First-principles data

Within DFT-r2SCAN, one hydrogen atom introduced into the amorphous Ta50N32O18 structure (in one cell, at the highest saddle of the easiest endless path, with nearby atoms Ta 1.83, Ta 1.84, Ta 1.89, O 2.10 Å away) (remark: a learned potential made the glass) is found to have an imaginary vibrational frequency of H in the fixed host (lowest of three modes) of 586 cm⁻¹, a vibrational frequency of H in the fixed host (middle of three modes) of 1603 cm⁻¹ and a vibrational frequency of H in the fixed host (highest of three modes) of 1978 cm⁻¹.

Within DFT-r2SCAN, one hydrogen atom introduced into the amorphous Cu50Zr50 structure (individual cell, highest-lying saddle on the easiest path for long-range transport, local environment: Zr at 1.91, 1.92, 1.92 Å) (remark: a learned potential made the glass) is found to have an imaginary vibrational frequency of H in the fixed host (lowest of three modes) of 573 cm⁻¹, a vibrational frequency of H in the fixed host (middle of three modes) of 1594 cm⁻¹ and a vibrational frequency of H in the fixed host (highest of three modes) of 1657 cm⁻¹.

Within DFT-r2SCAN, one hydrogen atom introduced into the amorphous Ta2N structure (individual cell, highest-lying saddle on the easiest path for long-range transport, local environment: Ta at 1.80, 1.89, 1.94 Å) (remark: a learned potential made the glass) is found to have an imaginary vibrational frequency of H in the fixed host (lowest of three modes) of 548 cm⁻¹, a vibrational frequency of H in the fixed host (middle of three modes) of 1386 cm⁻¹ and a vibrational frequency of H in the fixed host (highest of three modes) of 1957 cm⁻¹.

Within DFT-r2SCAN, one hydrogen atom introduced into the amorphous MoN structure (in one cell, at the highest saddle of the easiest endless path, with nearby atoms N 1.63, Mo 1.76, Mo 1.95, Mo 2.18 Å away) (remark: a learned potential made the glass) is found to have an imaginary vibrational frequency of H in the fixed host (lowest of three modes) of 437 cm⁻¹, a vibrational frequency of H in the fixed host (middle of three modes) of 961 cm⁻¹ and a vibrational frequency of H in the fixed host (highest of three modes) of 1443 cm⁻¹.